DFT results

RhBa6Sb2 [P31m, no. 157], C_i^0 defect, 27-atom host supercell, chemical potentials taken from the elemental phases by HSE06 (remark: doubtful: it includes the strain energy of another functional's geometry) -> formation energy 0.63 eV
Au2MgCaBa [I-4m2, no. 119], V_Ba^0 defect, 25-atom host supercell, chemical potentials taken from the elemental phases by SevenNet-0 (machine-learned potential) -> formation energy 1.80 eV